Within RPBE ΔSCF on r2SCAN+rVV10 geometries, a C atom (bonded to H, 2 C and Co; one of 5 alike) of intact adsorbed CoCp(CO)2 on Ru(0001)-(2×2) with 0.25 ML of O in hcp sites (coverage 0.99 per nm²) (remark: its lab check passed, but had no case like this) is found to have a core-level C 1s binding energy (from the Fermi level, calibrated to one measured line) of 284.50 eV.